Simulation summary

| Crystal | Space group | System | Theory | Result |
|---|---|---|---|---|
| tetragonal intermetallic LaPt$_2$Zn$_4$ | P4$_2$/mnm, no. 136 | (100)-oriented surface, 11.3 Å film | TM | work function Φ 4.12 eV |
| TaNi2Te2 | Pnma | sheet, 1 layer | DFT (LDA) | DOS near E$_F$ (about ±0.2 eV) 0.518 states/eV per atom |
| monoclinic intermetallic AgSn$_2$Bi | P2$_1$/m, no. 11 | - | WC | average volume per atom 25.7 Å³/atom |
| BeCdSi2P4 | I-4 | - | DFT (LDA) | computed E$_g$ 1.34 eV |